First-principles data

Q: What does ωB97X-D3(BJ) give for gaseous H3PO3⁺ (doublet, cation of: phosphonic acid)?
A: The shortest P–O bond is 1.539 Å, the length of the longest P–O bond is 1.585 Å, the d(O-H) is 0.971 Å and the d(P-H) is 1.385 Å.